* InGaAl2O6 (R3): PBEsol orientationally averaged effective hole mass (harmonic average) 1.809 m_0
* Ag3CuNi2Sn2 (Pm), +1% biaxial strain in the (001) plane: PBEsol length of lattice vector a 6.733 angstrom, length of lattice vector b 4.299 angstrom, lattice parameter c 8.629 angstrom, ρ 9.867 g/cm3, ⟨dNN⟩ 2.632 angstrom, min. Ni–1NN distance 2.537 angstrom
* ordered Hf0.4Zr0.6O2 (R-3m), at 5 GPa: PBE calculated lowest direct band-gap energy E_dir 3.762 eV
* BiSb3Se4Te2 (Pm), -1.5% biaxial strain in the (001) plane: HSEsol calculated lowest direct band-gap energy E_dir 0.551 eV
* ReMo3S8 (Imm2): r2SCAN+rVV10 (remark: doubtful: it includes the strain energy of another functional's geometry) ΔEf -0.89 eV atom⁻¹
* 4H-carborundum: GW (G₀W₀@PBE) calculated energy band gap 3.13 eV; vs measured: band gap = 3.26 eV (4H, 300 K)
* LiTiO2 (P4/mmm): PBEsol elastic stiffness constant C13 81.14 GPa, elastic stiffness constant C33 608.9 GPa, elastic stiffness constant C44 139.5 GPa, Voigt-Reuss-Hill Poisson ratio ν_VRH 0.237, vL (polycrystal) 9.562 km s⁻¹, polycrystalline transverse sound velocity 5.613 km s⁻¹
* NbZrTaS6 (P3m1): PBEsol density of states within about 0.2 eV of the Fermi energy 0.301 states/eV per atom